[r²SCAN with spin–orbit coupling] Sr2ScGaS5 in Cmc21, electrons: Seebeck coefficient at 600 K and a carrier concentration of 1e+18 cm⁻³ = -577 μV/K, Seebeck coefficient at 600 K and a carrier concentration of 1e+19 cm⁻³ = -380 μV/K, Seebeck coefficient at 600 K and a carrier concentration of 1e+20 cm⁻³ = -196 μV/K, Seebeck coefficient at 600 K and a carrier concentration of 1e+21 cm⁻³ = -57 μV/K